{"compound": "NbTe2Br2", "space_group": "P-1, no. 2", "system": "in the NbSe2Br2 lattice", "method": "SevenNet-l3i5+D3(BJ) (machine-learned potential)", "remark": "without LO-TO splitting", "top zone-centre optical mode [cm^-1]": 245}
{"compound": "Co2ZrP2", "space_group": "P-3m1, no. 164", "system": "under 3 GPa", "method": "r2SCAN", "remark": "without LO-TO splitting", "top zone-centre optical mode [cm^-1]": 417}
{"compound": "Bi3Mg4Rb", "space_group": "P4/mmm, no. 123", "method": "PET-OMat-S (machine-learned potential)", "remark": "without LO-TO splitting", "top zone-centre optical mode [cm^-1]": 237}
{"compound": "CuNi4La", "space_group": "F-43m, no. 216", "method": "SevenNet-0 (machine-learned potential)", "remark": "without LO-TO splitting", "top zone-centre optical mode [cm^-1]": 288}
{"compound": "B2 AlNi", "space_group": "Pm-3m, no. 221", "system": "under uniaxial strain of -1% in the [110] direction", "method": "EAM (force field)", "remark": "without LO-TO splitting", "top zone-centre optical mode [cm^-1]": 328}
{"compound": "MgZn2SeTe2", "space_group": "P3m1", "method": "r2SCAN", "remark": "without LO-TO splitting", "top zone-centre optical mode [cm^-1]": 292}
{"compound": "Al5Zn", "space_group": "P-1, no. 2", "method": "PBEsol", "remark": "without LO-TO splitting", "top zone-centre optical mode [cm^-1]": 329}
{"compound": "HfRb2F4Cl2", "space_group": "C2/m, no. 12", "method": "HSE06", "remark": "without LO-TO splitting", "top zone-centre optical mode [cm^-1]": 572}
{"compound": "BaSr3O4", "space_group": "Pm-3m", "system": "-1% biaxial strain in the (001) plane", "method": "HSE06", "remark": "without LO-TO splitting", "top zone-centre optical mode [cm^-1]": 314}
{"compound": "HfCu2Rb2S4", "space_group": "C222, no. 21", "method": "HSE06", "remark": "without LO-TO splitting", "top zone-centre optical mode [cm^-1]": 390}
{"compound": "Ga2CaSiN4", "space_group": "I-42m, no. 121", "method": "SevenNet-l3i5 (machine-learned potential)", "remark": "without LO-TO splitting", "top zone-centre optical mode [cm^-1]": 794}
{"compound": "ScCsSSe", "space_group": "R3m, no. 160", "method": "r2SCAN", "remark": "without LO-TO splitting", "top zone-centre optical mode [cm^-1]": 305}